Simulation summary

Calculations on AgF$_8$Hg$_2$Rh (P2/m) with r2SCAN+rVV10 yield a shortest Rh–F distance of 1.97 Å, a shortest Hg–F distance of 2.26 Å and a shortest Ag–F distance of 2.45 Å. Calculations on Cs$_2$S$_3$Ti (Cmcm) with r2SCAN+rVV10 yield a shortest Ti–S distance of 2.23 Å and a shortest Cs–S distance of 3.47 Å.